Simulation summary

dissociation of adsorbed PH<sub>3</sub> into adsorbed PH<sub>2</sub> and H on the Al/Ru-terminated RuAl(110) surface / r2SCAN+rVV10//rev-vdW-DF2 (remark: not checked against measurements; the slab's lower magnetic state isn't used) / reaction energy for separately adsorbed reactants and products -1.22 eV
the reaction NH3* + O* → NH2* + OH* on Si-terminated HfSi(210) (axes b < c < a) / r2SCAN+rVV10//rev-vdW-DF2 (remark: not checked against measurements) / reaction energy for separately adsorbed reactants and products 1.08 eV
reaction TaCp(NH)* → Ta(NH)* + (Cp)* on N-terminated ε-TaN(10-11) / optB88-vdW//rev-vdW-DF2 (remark: this method puts whole depositions too far uphill) / reaction energy for separately adsorbed reactants and products 0.78 eV
amorphous GeS2, reaction Ge-S + H2 → Ge-H + H-S of one molecule with one Ge-S bond, at one 2.26 Å bond picked as typical, with the attacked Ge bonded to 4 S, and the leaving S to 2 Ge at an angle of 83° to the bond / rev-vdW-DF2 on r2SCAN+rVV10 geometries (remark: the same calculation in r2SCAN+rVV10 missed its lab check on reaction energies; a learned potential made the glass) / Δ<sub>r</sub>E relative to the infinitely separated molecule and glass, negative if exoergic 0.50 eV
the reaction SiH3CH3* → CH3* + SiH3* on Ni/Si-terminated NiSi(111) precovered with 0.6 iPr-dad per nm², 1.54 nm² cell, iPr-dad: 1,4-diisopropyl-1,4-diazabutadiene / rev-vdW-DF2 (remark: not checked against measurements; an adsorbed state may be short-lived) / reaction energy for separately adsorbed reactants and products -1.21 eV
the reaction SiF3CH3* → SiF2CH3* + F* on Pt(111) / r2SCAN+rVV10//rev-vdW-DF2 (remark: not checked against measurements) / reaction energy for separately adsorbed reactants and products 1.00 eV
surface reaction SiN(CH<sub>3</sub>)<sub>2</sub>(ads) → N(CH<sub>3</sub>)<sub>2</sub>(ads) + Si(ads) on Ti<sub>5</sub>Si<sub>3</sub>(0001) with mixed Si/Ti termination / rev-vdW-DF2 (remark: not checked against measurements; the program warned about an electronic state) / reaction energy for separately adsorbed reactants and products -0.31 eV
amorphous-phase Zn<sub>2</sub>SiO<sub>4</sub>, reaction Si-O + HCl → Si-Cl + H-O of one molecule with one Si-O bond, scission of one typical 1.61 Å bond, first shell of attacked Si: 4 O, of departing O: 1 Si + 2 Zn, O-centered angles involving this bond 108° and 143° / r2SCAN+rVV10 (remark: this method missed its lab check on reaction energies; a learned potential made the glass; other bonds change too; the search is unsure in glasses with a metal; the molecule falls apart with no barrier; the attacked bond doesn't fully break; includes a lasting rearrangement of the glass) / Δ<sub>r</sub>E relative to the infinitely separated molecule and glass, negative if exoergic 0.89 eV
N<sub>2</sub>H<sub>4</sub>* dissociation to 2 NH<sub>2</sub>* on Ru(0001) pre-covered with 5.9 Cl atoms/nm², 1.02 nm² surface supercell / rev-vdW-DF2 (remark: not checked against measurements) / reaction energy for separately adsorbed reactants and products -1.08 eV
elementary step SiH<sub>4</sub>(ads) + Br(ads) → SiH<sub>3</sub>(ads) + HBr(ads) on ScSi(010) (Sc/Si termination, axes c < a < b) / r2SCAN+rVV10//rev-vdW-DF2 (remark: not checked against measurements) / reaction energy for separately adsorbed reactants and products 2.54 eV
the reaction CH2NH2* → CH2NH* + H* on Al-terminated NiAl(100) / RPBE//rev-vdW-DF2 (remark: not checked against measurements) / reaction energy for separately adsorbed reactants and products -0.34 eV
H-free amorphous silicon oxycarbide with 9 at.% C (Si<sub>42</sub>C<sub>10</sub>O<sub>64</sub> model), reaction Si-C + CH3OH → Si-OCH3 + H-C of one molecule with one Si-C bond, cleavage of one 1.94 Å bond chosen for a low-lying transition state, between an attacked Si bonded to 3 O and 1 C and a leaving C bonded to 4 Si at 106°, 110° and 114° to the cleaved bond / r2SCAN on r2SCAN+rVV10 geometries (remark: the same calculation in r2SCAN+rVV10 missed its lab check on reaction energies; the glass is a bond-switching model) / Δ<sub>r</sub>E relative to the infinitely separated molecule and glass, negative if exoergic -0.95 eV
otherwise clean Ge(001)-2×1, reaction CH3* → CH2* + H* (decomposition of an adsorbed fragment; the group's H moves to a surface Ge atom that is three or more bonds from its site) at the two atoms of one dimer (Ge-CH3 and Ge-H), 2.56 nm² cell / rev-vdW-DF2//r2SCAN+rVV10 (remark: not checked against measurements) / ΔE<sub>r</sub> to the product at the lowest-energy site found 0.77 eV
otherwise clean (10-10)-oriented InN surface, reaction SiH4(g) + NH2* → NH(SiH3)* + H2(g) (exchange with a surface group; the molecule's Si atom gives one of its own H atoms to the leaving group, and takes the surface's) at a surface In atom, neighbouring N capped by H, 1.61 nm² simulation cell / rev-vdW-DF2//r2SCAN+rVV10 (remark: not checked against measurements; the surface rearranged as it relaxed) / reaction energy from separated reactants to separated products -0.36 eV
amorphous-phase ZrO<sub>2</sub>, reaction Zr-O + HBr → Zr-Br + H-O of one molecule with one Zr-O bond, lowest-lying among such bonds considered / rev-vdW-DF2 on r2SCAN+rVV10 geometries (remark: the same calculation in r2SCAN+rVV10 missed its lab check on reaction energies; a learned potential made the glass; the search is unsure in glasses with a metal; the attacked bond doesn't fully break) / Δ<sub>r</sub>E relative to the infinitely separated molecule and glass, negative if exoergic -0.26 eV
reaction Ti(N(CH3)2)2Cl2* + SiH3* → Ti(N(CH3)2)2Cl* + SiH3Cl* on Si-terminated C49-TiSi2(021) (axes a < c < b) / optB88-vdW//rev-vdW-DF2 (remark: this method puts whole depositions too far uphill) / reaction energy for separately adsorbed reactants and products 0.87 eV
reaction Hf(CH3O)(MeCp)2(NH)* → Hf(CH3O)(MeCp)2* + NH* on Hf/N-terminated HfN(100) / rev-vdW-DF2 (remark: this method puts whole depositions too far uphill) / reaction energy for separately adsorbed reactants and products 1.09 eV
step TaF* → Ta* + F* on the Si-terminated TaSi<sub>2</sub>(10-12) surface with a Si precoverage of 15.7 nm⁻², 1.53 nm² surface supercell / rev-vdW-DF2 (remark: this method puts whole depositions too far uphill; the surface itself rearranges; the layer rearranges into a lower form than its reference; an adsorbed state may be short-lived; the layer has a lower arrangement that the search missed; the layer is metastable) / reaction energy for separately adsorbed reactants and products 0.52 eV
the reaction CHCHCHCCHCH* → CHCHCCHCHC* + H* on Rh(100) / RPBE//rev-vdW-DF2 (remark: not checked against measurements) / reaction energy for separately adsorbed reactants and products -0.09 eV
reaction Al(CH3CH(CH2)CH3)Cl* → AlCl* + CH3CH(CH2)CH3* on Al/Cu-terminated η2-CuAl(001) (axes b < c < a) / optB88-vdW//rev-vdW-DF2 (remark: this method puts whole depositions too far uphill) / reaction energy for separately adsorbed reactants and products -0.04 eV
otherwise H-terminated AlN(0001), reaction Cl* + H* → HCl(g) (recombinative desorption) at two neighbouring top atoms (Al-Cl and Al-H), H adatoms at 0.75 per surface atom, 1.00 nm² cell / RPBE//r2SCAN+rVV10 (remark: not checked against measurements) / ΔE<sub>rxn</sub> (separated products) 3.47 eV
bare β-Mo2N(001), etch step CCl4(g) → CCl3 (on 2 Mo) + Cl (on 2 Mo), where the CCl3 is held only through its Cl, with no bond from its C to the surface (CCl4 breaking its C-Cl bond), 1.44 nm² cell / RPBE//r2SCAN+rVV10 (remark: not checked against measurements; a far lower form of the product probably exists; its electronic state is in doubt; r2SCAN+rVV10's magnetism here may be an artefact; the surface is metastable, as it has a lower form) / reaction energy from the separated reactants to the product -1.54 eV
amorphous-phase La<sub>2</sub>Hf<sub>2</sub>O<sub>7</sub>, reaction La-O + HCl → La-Cl + H-O of one molecule with one La-O bond, avg. over 2 typical bond sites / rev-vdW-DF2 on r2SCAN+rVV10 geometries (remark: the same calculation in r2SCAN+rVV10 missed its lab check on reaction energies; a learned potential made the glass; the search is unsure in glasses with a metal; at some sites the attacked bond doesn't fully break; at some sites it includes a lasting rearrangement of the glass) / Δ<sub>r</sub>E relative to the infinitely separated molecule and glass, negative if exoergic -0.39 eV
amorphous SiOCN with 11% H (modelled as Si40O40N18C10H14), reaction Si-O + HBr → Si-Br + H-O of one molecule with one Si-O bond, lowest found in a search over such bonds / rev-vdW-DF2 on r2SCAN+rVV10 geometries (remark: the same calculation in r2SCAN+rVV10 missed its lab check on reaction energies; the glass is a bond-switching model) / Δ<sub>r</sub>E relative to the infinitely separated molecule and glass, negative if exoergic -0.09 eV